Li2BiS3 (P-1, no. 2)
functional: HSE06
computed minimum direct band gap: 2.12 eV
computed band gap with SOC: 1.77 eV
computed smallest same-k valence-to-conduction gap with SOC: 1.87 eV